DFT results

La2MgZrO6 (space group P21/c), (010) surface by r2SCAN (remark: on (010), nearest to O and Zr) => E_ads(dissociated H2, adjacent fragments, r2SCAN) -0.36 eV
rhombohedral Li4CaAs2 (space group R-3m, #166) by r2SCAN+rVV10 => net spin moment 0.0 μ_B/atom
orthorhombic MoC (space group Immm, #71) by r2SCAN => theoretical density 8.63 g/cc, formation energy with respect to competing phases 52 meV/atom, cohesion energy 6.73 eV/atom, electronic DOS g(E_F) 0.24 per eV per atom; vs experiment: MoC (phase not stated): density = 8.48 g/cm³ (pycnometry)
K2Ti3Sb2Te2 (space group P-3m1) by r2SCAN+rVV10 => average volume per atom 30 Å³/atom